Calculated properties

tetragonal Lu₄FeCo₃C₄ (P4̄m2), double counting: fixed, bands: r2scan, kelvin: 600 | r2SCAN+DMFT at 600 K with a fixed double counting, paramagnetic | PM-state E_gap (DMFT) 0.0 eV | largest persistent on-site moment along one axis in the paramagnetic DMFT solution 1.01 μB | largest DMFT instantaneous on-site magnetic moment (z component) 1.94 μB
W2Mn21B6 (I4mm) | r²SCAN | average volume per atom 10.9 Å³/atom
Nb4O5 (Cmmm) | r²SCAN | formation energy from the elements -2.39 eV atom⁻¹
MgSnO (Pmma) | r2SCAN+rVV10 | formation energy from the elements -1.92 eV atom⁻¹
triclinic LiCrB₂O₅(OH) (P1̄) | r2SCAN+U | incompressibility 131 GPa
orthorhombic ZrSi₃ (Pmma) | r²SCAN | average volume per atom 17.6 Å³/atom
CoFe2In3AlO10 (R3m) | r2SCAN+U | spin-spiral stabilization energy relative to the most stable collinear configuration 5.2 meV per magnetic atom | spin-spiral wavelength λ 9 angstrom | angular deviation δθ from collinearity for the nearest twisted spin pair in the magnetic spiral 65 degrees | spin-spiral rotation angle per unit length 390 ° per nm
orthorhombic Li₄Mn₈Fe₃AlO₁₆ (Pmmm) | r2SCAN+U | formation energy from the elements -2.06 eV atom⁻¹
Hf3W6Si10O35 (C2) | r2SCAN+U | average volume per atom 12.1 Å³/atom
monoclinic CuAs₂ (P2₁/c), gap: HSE06, wavelength: 589, thickness: 500 | r2SCAN with independent particles and HSE06's gap, where absorption reaches 1 per μm (remark: by direct transitions alone, 0.15 eV above the indirect gap) | photon energy at which the absorption coefficient reaches 1 μm⁻¹ 1.28 eV
tetragonal CeRuB₄ (P4/mmm) | r²SCAN | formation energy from the elements -0.56 eV atom⁻¹
GaVO3 (C2/m) | r2SCAN+U | formation energy from the elements -2.34 eV atom⁻¹
BaMo2O6 (Cmcm) | r²SCAN | formation energy from the elements -2.47 eV atom⁻¹
orthorhombic AgSbSe (Pnma) | r2SCAN+rVV10 | crystallographic density Dx 5.92 g/cm³ | formation energy with respect to competing phases 70 meV per atom | cohesive energy Ec 2.98 eV atom⁻¹
Cr5AlC4 (P63/mmc) | GGA-PBEsol | formation energy from the elements -0.06 eV atom⁻¹
tetragonal Mg₅Se₃S₂ (I4/mmm) | r2SCAN+rVV10 | theoretical minimum direct band gap 2.04 eV
triclinic KTiCd₅ (P1̄) | r²SCAN | crystallographic density Dx 6.14 g/cm³ | formation energy with respect to competing phases 46 meV per atom | cohesive energy Ec 1.62 eV atom⁻¹ | Fermi-level density of states 0.50 per eV per atom
orthorhombic HgBeO₂ (Immm) | r2SCAN+rVV10 | crystallographic density Dx 7.19 g/cm³ | formation energy with respect to competing phases 204 meV per atom | cohesive energy Ec 4.11 eV atom⁻¹
orthorhombic KSrRhNbO₆ (Fddd), (110) face | GGA-PBEsol | E_surf 0.97 J/m^2
rhombohedral Sc₄Fe₂NiBe (R3̄m) | GGA-PBEsol | shear modulus μ 53 GPa | Young's modulus 136 GPa
monoclinic Nb₃V₂Ge (C2/m) | r²SCAN | formation energy from the elements -0.23 eV atom⁻¹
orthorhombic Ba₃BiSnO₄ (Cmcm) | r²SCAN | crystallographic density Dx 6.86 g/cm³ | formation energy with respect to competing phases 73 meV per atom | cohesive energy Ec 4.77 eV atom⁻¹ | Fermi-level density of states 0.13 per eV per atom
monoclinic Fr₃RaPt₂PbSb₃ (Pm) | r2SCAN+rVV10 | average volume per atom 39.0 Å³/atom
orthorhombic Nd₂PdPb (Pmn2₁) | r²SCAN | formation energy from the elements -0.77 eV atom⁻¹